Calculations on TaSbO4F2 (P-3m1, #164) with DFT (r2SCAN) yield a Wulff-averaged surface energy of 0.49 J/m^2, a fractional area of the dominant set of symmetry-equivalent faces on the Wulff polyhedron of 87 % and a Wulff shape flatness of 1.
With DFT (r2SCAN), we obtain for NbHfMg3La3O12 (Ia-3, #206) (remark: with most of the surface rearranged) a Wulff-averaged surface energy of 1.35 J/m^2, a Wulff shape flatness of 1, an elongation of the equilibrium morphology of 1 and a formation energy at a particle size of 5 nm of -3.280 eV atom⁻¹.
Calculations on Zr4N5 (I4/m, #87) with DFT (r2SCAN) yield a Wulff-averaged surface energy of 1.27 J/m^2, a fractional area of the dominant set of symmetry-equivalent faces on the Wulff polyhedron of 59 %, a Wulff shape flatness of 1, an elongation of the equilibrium morphology of 1.04, an ECS sphericity of 0.84 and a formation energy at a particle size of 5 nm of -1.640 eV atom⁻¹.
Calculations on Cu3LaO4 (Pm-3n, #223) with DFT (PBEsol) yield a Wulff-averaged surface energy of 0.79 J/m^2, a fractional area of the dominant set of symmetry-equivalent faces on the Wulff polyhedron of 100 %, a Wulff shape flatness of 1, an elongation of the equilibrium morphology of 1, an ECS sphericity of 0.95 and a formation energy at a particle size of 5 nm of -1.374 eV atom⁻¹.